We ran r2SCAN on Ca3Au9Sn2 (Immm) and found that its formation energy from the elements is -0.52 eV/atom.